First-principles data

r²SCAN+rVV10//rev-vdW-DF2 predicts that SiFI2(ads) → SiFI(ads) + I(ads) on Si-terminated tetragonal MoSi2(112) (remark: the same calculation in rev-vdW-DF2 missed its lab check) has a barrier height from the adsorbed reactant to the transition state of 0.05 eV. r²SCAN+rVV10 on rescaled rev-vdW-DF2 geometries predicts that substitutional S at the Ir site 4.4 Å below the Al/Ir-terminated IrAl(110) surface (remark: the same calculation in rev-vdW-DF2 missed its lab check on pure metals) has a reaction energy for substituting S for Ir, consuming H2S(g) and releasing H2(g) and Ir(s) of 4.26 eV. HSE06 on r²SCAN geometries gives a Ga atom (neighbours O at 1.86, 1.97 and 1.99 Å; nearest metal Zn at 3.16 Å; 1.67 Å from the defect) with the most spin in its sphere at an O vacancy (charge +1; the missing O was bonded to 3 Ga; nearest metals Ga at 1.7 Å, Ga at 2.7 Å, Ga at 3.2 Å, Zn at 3.3 Å and Zn at 3.4 Å) in amorphous mixed oxide of indium, gallium and zinc in the atomic proportions 1:2:1 (remark: a learned potential made the glass; this form is never the stable one in HSE06) a l = 0 component of the spin population in the atom's PAW augmentation sphere of 0.206 electrons, an α minus β p-electron population in the atom's PAW sphere of 0.114 electrons and a nd↑ − nd↓ in the atom's PAW sphere of 0.005 electrons. rev-vdW-DF2 predicts that solid Cu3(C5HF6N2)3 (C5HF6N2 has SMILES FC(F)(F)c1cc(C(F)(F)F)[n-]n1) (molecular crystal, space group P-1, 2 formula units per primitive cell) has a mean Cu-N bond length of 1.850 Å, a nearest F–H distance between neighboring molecules of 2.52 Å, a smallest intermolecular F–F separation of 2.82 Å, a nearest F–C distance between neighboring molecules of 3.17 Å and a smallest intermolecular Cu–Cu separation of 3.77 Å. B2GP-PLYP-D3(BJ)//ωB97X-D3(BJ) gives the gas-phase electron-impact dissociative ionization (CF3)2CHOH + e⁻ → H⁺ + CF3CH(O)CF3 + 2e⁻ (parent molecule: hexafluoroisopropanol) (remark: this method's mean absolute error is over its lab check's limit) a minimum energy thermochemically required for the reaction at 0 K of 18.17 eV. r²SCAN+rVV10 predicts that a Xe atom (bonded to Ru of the surface) of reacted XeF2 (split into Xe (on Ru) and 2 × F (on Ru)) on O-precovered Ru(0001) (0.25 ML, hcp sites, 2×2) (coverage 0.99 per nm²) (remark: other products may be lower) has a d(Xe–Ru_surf) of 2.96 Å and a vertical distance above the highest heavy atom of the adsorbate-free surface of 1.8 Å. r²SCAN+rVV10 gives the etch step (*O)3Si(OH) + HF(g) → (*O)3SiF + H2O(g) (HF replacing OH, with a neighbouring group of the surface as the proton's relay) on a-SiO2, surface OH number density = 4.1 per nm² (at a site where one Si atom starts bonded to O at 1.60, O at 1.63, O at 1.64, O at 1.64 Å, 1.45 nm² cell) (remark: one patch of a glass that a learned potential made; one site of one small amorphous model; the surface is metastable, as it has a lower form) a product-state length of the new Si-F bond of 1.58 Å and a product-state length of the new O-H bond of 0.96 Å. B2GP-PLYP-D3(BJ)//ωB97X-D3(BJ) predicts that the gas-phase EI fragmentation VOCl + e⁻ → [VO]⁺ + Cl + 2e⁻ (remark: not checked against measurements) has a minimum energy thermochemically required for the reaction at 0 K of 11.65 eV. DFT (PBEsol) gives Cu-site Rh impurity at the 60° dislocation (b = 1/2⟨110⟩) in copper (Cu) (space group Fm-3m, No. 225) (Burgers vector 1/2⟨110⟩, line along ⟨110⟩, glide plane (111), one defect per 7.6 Å of line) a nearest-neighbor distance of Rh at the dislocation core of 2.49 Å, a net charge of Rh at the dislocation core from Löwdin population analysis of -0.40 e, a distance from the dislocation core center to the most stable site of 3.5 Å and a Voronoi excess volume of its most favourable core site before segregation of 5.9 %. PBE0-D3(BJ)/SMD//B3LYP-D4 predicts that the aqueous cleavage of the In-O bond of In(OH)2(H2O)-OZn(OH)(H2O)2 (a cluster model of an oxide of In, Ga, Zn or Sn, such as IGZO or ITO) by H3PO4 (3 further explicit waters, etchant at 1 mol/L, a path on which the metal first binds the new group) (remark: this method missed its lab check; in ωB97M-V/SMD it lies below a neighboring minimum, so is no barrier from that side; includes the metal's uptake of water; the metal may hold too few waters; forms with a further bridge, which can be much lower, were left out) has a free energy of the hydrogen-transfer transition state TS2 with respect to the isolated reactants at 25 °C of -61.6 kJ/mol. rev-vdW-DF2 gives a substitutional Ge atom in the top layer of Ta(110) a vertical offset of Ge above the highest atoms of the clean substrate of -0.06 Å, a Ge displacement from the ideal lattice site of 0.06 Å, a distance between Ge and the closest Ta atom of 2.79 Å, a Bader net atomic charge Q(Ge) of -0.87 e and a maximum host-atom displacement Δr_max of 0.08 Å. r²SCAN+rVV10 gives the reaction SiMe3(NHSiMe3) → SiMe3* + NHSiMe3* (SiMe3(NHSiMe3) = hexamethyldisilazane) on bare TiN(100) surface (1.16 nm² cell) (remark: this method missed its lab check on barriers; crowded by its periodic images) a reaction barrier from the adsorbed state of 1.36 eV and an apparent barrier (transition state vs. separated reactants) of 0.36 eV. r²SCAN+rVV10 predicts that a free-standing Hf0.5Zr0.5O2 slab (parent phase: monoclinic P21/c, orientation: (110), cation layers: 8) (Hf and Zr in alternate planes, with 3 × (O replaced by 2 F) on each face per 38 Å² cell) (remark: not checked against measurements) has an avg. bond length (cation layer no. 1 from the higher-vacuum-level surface) of 2.054 Å, an avg. bond length (cation layer no. 2 from the higher-vacuum-level surface) of 2.136 Å, an avg. bond length (cation layer no. 3 from the higher-vacuum-level surface) of 2.130 Å, an avg. bond length (cation layer no. 4 from the higher-vacuum-level surface) of 2.133 Å, an avg. bond length (cation layer no. 5 from the higher-vacuum-level surface) of 2.135 Å and an avg. bond length (cation layer no. 6 from the higher-vacuum-level surface) of 2.129 Å. RPBE on r²SCAN geometries gives vacancy-assisted Ge migration in copper dialuminide (CuAl2) (space group I4/mcm, No. 140) (on Al's site, paired with a vacancy of Al) (remark: the same calculation in r2SCAN missed its lab check) a diffusion activation energy at constant vacancy concentration of 0.50 eV. r²SCAN + T-matrix and Boltzmann transport predicts that As on Ga's site in zinc-blende GaP (space group F-43m) (charge +2, no free-carrier scattering) (remark: this method missed its lab check on dopants that give free carriers; the defect's scattering is probably a little low) has a concentration of defects at which the phonon thermal conductivity at 300 K falls by 10% of 3.4e+19 per cm³ and a concentration of defects at which the phonon thermal conductivity at 300 K falls by 50% of 5.3e+20 per cm³. r2SCAN meta-GGA predicts that ZrO2 with the monoclinic P21/c structure, Er acceptors on 12.5% of the cation sublattice, O-site vacancies (3.12%) providing charge compensation (stress-free, one quasi-random Zr28Er4O62 cell) has an εr^S (static, mean) of 19.7, a smallest eigenvalue of the static εr tensor at zero strain change of 17.0, an intermediate principal clamped static permittivity ε^S of 20.2 and a largest principal static dielectric constant at fixed strain of 21.8. HISS gives an O vacancy near the (0001)-oriented 4H-SiC/Al2O3 interface (5.3 Å into the amorphous Al2O3 from interface 2, the C face, (000-1), of 4H-SiC against Al2O3, at a site bonded to 3 Al) (remark: one site in one model; a metastable level in HSE06; a lower structure may be missing; the same calculation in HSE06 missed its lab check) a defect level (+2/+1) above EV of 4H-SiC of 3.01 eV. HSE06 on r²SCAN geometries predicts that a Ga atom (neighbours O at 1.82, 1.83, 1.88 and 1.88 Å; nearest metal Ga at 3.01 Å; 4.22 Å from the defect) at an O vacancy (charge +1; the missing O was bonded to 2 Ga and 2 Zn; nearest metals Ga at 1.9 Å, Zn at 1.9 Å, Zn at 2.5 Å, Zn at 3.0 Å and Ga at 3.1 Å) in amorphous Ga-Zn mixed oxide with a molar Ga-to-Zn ratio of 1:1 (remark: not checked against measurements; a learned potential made the glass; this method's Ga and In couplings were 30 to 70% too small in two measured radicals; the isotropic part lacks core polarization; this form is never the stable one in HSE06) has a ⁶⁹Ga Fermi-contact hyperfine constant of 88.0 MHz, a principal value of A(⁶⁹Ga) with the smallest magnitude of 83.0 MHz, a principal ⁶⁹Ga hyperfine coupling constant of intermediate magnitude of 84.0 MHz and a largest-magnitude principal value of the ⁶⁹Ga hyperfine tensor of 96.0 MHz. r2SCAN meta-GGA predicts that an O atom (neighbours Ga at 1.83 Å (which has 3 O), In at 2.15 Å (5 O), In at 2.20 Å (6 O); 2.89 Å from the defect) at an O vacancy (charge +1; the missing O was bonded to 3 Ga; nearest metals Ga at 1.9 Å, Ga at 2.2 Å, Ga at 2.2 Å, Ga at 3.3 Å and In at 3.3 Å) in amorphous In-Ga mixed oxide with a molar In-to-Ga ratio of 1:1 (remark: a learned potential made the glass; it may ionize in a larger cell; this form is never the stable one in HSE06) has a l = 0 component of the spin population in the atom's PAW augmentation sphere of 0.006 electrons and an α minus β p-electron population in the atom's PAW sphere of 0.037 electrons. RPBE//rev-vdW-DF2 gives B13C2 (space group R-3m, No. 166) (remark: not checked against measurements) a ΔEf of -0.07 eV atom⁻¹. r2SCAN meta-GGA gives an extra Cu atom in amorphous AlN (charge +1, mean over cells) (remark: not checked against measurements; a learned potential made the glass; a lower path may be missing) a barrier for 10 Å migration out of its deepest site of 2.59 eV. r2SCAN meta-GGA predicts that an unsupported 0.69-nm-thick nanosheet with (111) faces, made of aluminum (Al) (space group Fm-3m, No. 225) (3 atomic layers, with 7.3 Cl atoms/nm² adsorbed in an ordered layer on the top face, 300 K, current along [10-1]) (remark: not checked against measurements; partly reconstructed from the ideal cut; the adsorbed atoms are so close that they probably repel and overlap) has a ballistic conductance per unit width at E − EF = -0.2 eV of 12.4 G₀/nm, a ballistic conductance per unit width at E − EF = -0.1 eV of 12.7 G₀/nm, a ballistic conductance per unit width at E − EF = +0.1 eV of 13.5 G₀/nm and a ballistic conductance per unit width at E − EF = +0.2 eV of 13.7 G₀/nm. RPBE//r²SCAN+rVV10 gives the reaction Al(Me2amd)* + 2 F* → Al vacancy + AlF2(Me2amd)(g) (Me2amd = N,N'-dimethylacetamidinate) at a top Al atom (originally bonded to 5 F) on α-phase AlF3(11-20) (1.39 nm² cell) (remark: not checked against measurements) a ΔE_des of the etch product of 1.89 eV. r2SCAN meta-GGA predicts that Tc at the Ga position in monoclinic gallium oxide (in its lowest form at each charge) (remark: not checked against measurements) has a relaxation volume of the defect with charge +1, electron chemical potential at the VBM of 3.8 Å3 and a charge-state +1 relaxation volume, Fermi level pinned to the conduction band edge of 11.0 Å3.